1. molybdenum (Mo) (Im-3m), random substitution of molybdenum by zinc, 6.0 for every 100 atomic sites of the perfect crystal: r2SCAN on PBEsol geometries estimated relative weight of Mo states in the Fermi-level PDOS 98 %, estimated relative weight of Zn states in the Fermi-level PDOS 2 %
2. the reaction CoH(PF3)4* → Co(PF3)4* + H* on Co/Si-terminated CoSi(100) precovered with 12.8 Si per nm², 1.56 nm² cell: RPBE//rev-vdW-DF2 (remark: no saddle was found on the path; the reactant is unbound in this method, so this means little) activation energy along the proposed path, from the adsorbed reactant 0.58 eV
3. gas-phase dissociative ionization e⁻ + Co(CO)2(NO)(SMe2) → Co(CO)(NO)(SMe2)⁺ + CO + 2 e⁻: PBE0-D3(BJ)//ωB97X-D3(BJ) (remark: not checked against measurements) reaction threshold energy from thermochemistry at 0 K 7.96 eV
4. amorphous 1:3:2 indium-gallium-zinc oxide, O atom (bonded to 3 Ga; 3.48 Å from the defect) at an O vacancy with one H 2.6 Å away (charge -1; as H on metal; the missing O was bonded to 1 Ga and 3 Zn; the metals nearest to the vacant site are Ga at 1.5 Å, Zn at 1.7 Å, Zn at 1.8 Å, Zn at 3.0 Å and Ga at 3.3 Å): HSE06 on r2SCAN geometries (remark: such values missed their lab check; a learned potential made the glass; metals trap two of the electrons, and in HSE06 such forms are almost never as stable as charge +1) ¹⁷O quadrupolar coupling constant C_Q 5.70 MHz
5. pristine bixbyite-type In2O3(111), Cl atom (in Cl3Ti; bonded to Ti; one of 2 alike) of reacted TiCl4 (split into Cl3Ti (on In and O) and Cl (on In)), adsorption density 0.56 nm⁻²: r2SCAN on r2SCAN+rVV10 geometries (remark: other products may be lower) Cl Bader charge (ground state) -0.56 e, Cl Bader charge (core-hole state, incl. hole charge) 0.07 e, Bader electron gain ΔN of the adsorbate in response to core ionization (overestimates the transferred charge) 0.29, difference between the highest and lowest initial-state Cl 2p3/2 shifts of like atoms 0.22 eV
6. the gas-phase reaction SiH3Ph → SiH2 + C6H6: transition-state theory on r2SCAN-D4//PBE0-D3(BJ) (remark: not checked against measurements) base-10 logarithm of the high-pressure limiting rate constant (in s⁻¹) at 200 °C -15.2, base-10 logarithm of the high-pressure limiting rate constant (in s⁻¹) at 300 °C -10.1, base-10 logarithm of the high-pressure limiting rate constant (in s⁻¹) at 400 °C -6.6
7. TiAlN2 (I41/amd), He bound to the N vacancy, He surrounded by 2 Ti + 1 Al + 3 N, incl. vacancy formation, μ_He from gaseous He, μ_N of the removed atom from elemental N: r2SCAN+rVV10 on rescaled r2SCAN geometries (remark: not checked against measurements) energy of solution ΔE_sol (ZPE not included) 8.07 eV, solution energy including r2SCAN zero-point energy 8.19 eV
8. the Mo adatom on Si-terminated C11b MoSi2(112), top atoms shifted to the lowest form found in the cut's own cell: PBEsol + transition-state theory with r2SCAN vibrations (remark: the same calculation in r2SCAN missed its lab check on pure metals' adatoms; a lower path may exist; may depend on the cell's size; uses lower magnetic states in which it wasn't relaxed; this form of the face wouldn't be stable in equilibrium; may not be converged with the cell's size) log10 of the surface diffusion coefficient for mass transport times layer thickness, δD_s in cm³/s, at 100 °C across [11-1] for the stoichiometric crystal -58.8, log10 of the surface diffusion coefficient for mass transport times layer thickness, δD_s in cm³/s, at 300 °C across [11-1] for the stoichiometric crystal -41.1, log10 of the surface diffusion coefficient for mass transport times layer thickness, δD_s in cm³/s, at 400 °C across [11-1] for the stoichiometric crystal -36.2